First-principles data

tetragonal CrCo<sub>5</sub> (P4/mmm) by DFT (r2SCAN) → density 8.822 g/cm³, mean distance to the nearest neighbour 2.461 Å, lattice constant a 2.461 Å, lattice constant c 10.78 Å, mean distance from the Co site to its 12 nearest neighbours 2.482 Å
cubic CaYRh<sub>2</sub> (Fm-3m), cell parameters taken from CaYPt<sub>2</sub> by DFT (PBEsol) → electron-phonon coupling constant λ 0.109, electrons' mean free path at 300 K 31.73 nm
cubic V<sub>2</sub>MoRu (Fm-3m) by mBEEF → density of states within about 0.2 eV of the Fermi level 0.493 states/eV per atom
orthorhombic ordered Cd<sub>0.25</sub>Hg<sub>0.75</sub>Te (Amm2), +5.4% [001]/[100] shear strain by DFT (r2SCAN) → lowest optical phonon at the zone centre (negative if imaginary) 16.30 cm⁻¹
orthorhombic Li<sub>2</sub>PbSSe<sub>2</sub> (Cmc2<sub>1</sub>) by DFT (r2SCAN) (remark: doubtful: two programs disagree under PBEsol) → hole mass (harmonic mean over directions) 0.983 m_e
trigonal GaAl<sub>2</sub>P<sub>2</sub>As (P3m1), under 2 GPa by PBE0-1/3 → calculated band gap 3.23 eV
orthorhombic ordered Zr<sub>1.75</sub>Ti<sub>0.25</sub>N (Imm2) by PET-OMat-S (machine-learned potential) → volume 15.7 Å³ per atom
rhombohedral Hf<sub>3</sub>Al<sub>2</sub>B<sub>4</sub> (R32) by DFT (r2SCAN) → density of states within about 0.2 eV of the Fermi level 0.127 states/eV per atom
cubic ordered NaCl<sub>0.75</sub>Br<sub>0.25</sub> (Pm-3m) by vdW-DF-cx → formation energy -2.13 eV per atom
rhombohedral ordered CaHg<sub>0.5</sub>Zn<sub>0.5</sub>S<sub>2</sub> (R3m) by DFT (PBEsol) → hole mass (harmonic mean over directions) 0.374 m_e
rhombohedral BaIn<sub>2</sub>PbO<sub>6</sub> (R-3) by mTASK → mean electron effective mass 0.49 electron masses
Ru2Ni2GeSi (P4mm) by DFT (r2SCAN) → formation energy -0.29 eV per atom
rhombohedral SrPtCuZn (R3m) by DFT (PBEsol) → formation energy -0.45 eV per atom
AgInSTe (I212121) by DFT (r2SCAN) → hole mass (harmonic mean over directions) 0.242 m_e
tetragonal K<sub>2</sub>ScCl<sub>5</sub> (P4/mmm) by DFT (r2SCAN) → lowest optical phonon at the zone centre (negative if imaginary) -34.39 cm⁻¹, mean electronic relative permittivity 2.514, long-wavelength refractive index (mean over directions) 1.586, birefringence (extraordinary less ordinary index) 0.031
monoclinic Na<sub>2</sub>HgCl<sub>2</sub>Br<sub>2</sub> (C2) by DFT (r2SCAN) → mean electron effective mass 0.46 electron masses
Ta2Nb2W4BC3 (Cm) by DFT (PBEsol) → longitudinal speed of sound in a polycrystal 5.949 km/s, transverse speed of sound in a polycrystal 3.393 km/s, elastic Debye temperature 476.5 K
monoclinic KNa<sub>2</sub>POS<sub>3</sub> (Cm), under 1.5 GPa by DFT (PBEsol) (remark: doubtful: it relaxed to a cell whose proportions differ from the given one's by over 8%; without LO-TO splitting) → highest zone-center phonon frequency 987 cm⁻¹
tetragonal HfPbO<sub>4</sub> (I4<sub>1</sub>/a) by DFT (PBEsol) → static dielectric constant 145.4
tetragonal NaPVO<sub>4</sub> (I-4) by DFT (r2SCAN) → volume 14.1 Å³ per atom
rhombohedral ZrNb<sub>2</sub>C<sub>2</sub> (R-3m), cell parameters taken from TaNb<sub>2</sub>C<sub>2</sub> by DFT (r2SCAN) → resistivity at 300 K 16.1 μΩ cm
ilmenite NaNbO<sub>3</sub>, -1% isotropic strain within the (0001) plane by SevenNet-l3i5 (machine-learned potential) → energy relative to the unstrained cell 2.146 meV/atom, mean in-plane stress, positive in tension -2.568 GPa
orthorhombic FrK<sub>3</sub>Br<sub>4</sub> (Cmmm), cell parameters taken from FrRb<sub>3</sub>Br<sub>4</sub> by B1WC → calculated smallest direct gap 5.143 eV
Cd4SnSe3Te2 (R3m), on the lattice of Pb4SnSe3Te2 by hybrid DFT (HSE06) (remark: doubtful: a control may not isolate what it is meant to, or may not be quite as described) → calculated band gap 0.69 eV
Cs2AcLaSe4 (P2/m) by DFT (PBEsol) → static dielectric constant 12.7
orthorhombic BaNiRuGe<sub>2</sub> (F222) by MACE-MPA-0 (machine-learned potential) → highest zone-centre vibration of the computed cell 241.5 cm⁻¹
orthorhombic InSbS<sub>3</sub> (Cmc2<sub>1</sub>) by HISS → calculated band gap 1.42 eV
tetragonal Ir<sub>4</sub>Ga<sub>3</sub>Zn (P4/mmm) by DFT (PBEsol) → formation energy -0.38 eV per atom
orthorhombic ordered In<sub>0.5</sub>Al<sub>0.5</sub>P<sub>0.5</sub>Sb<sub>0.5</sub> (Pmm2), under 6 GPa by PBEsol+D3 → calculated band gap 0.34 eV
Sc6CoO12 (R-3) by DFT (r2SCAN) → calculated band gap 0.00 eV
Ta2Ti2GeSi (P4mm), +0.75% shear strain between [110] and [001] by DFT-LDA → density of states within about 0.2 eV of the Fermi level 0.550 states/eV per atom, energy relative to the unstrained cell 0.222 meV/atom, shear stress 0.639 GPa
tetragonal Al<sub>4</sub>Nb<sub>7</sub>Mo (I4/mmm) by hybrid DFT (HSE06) → calculated band gap 0.00 eV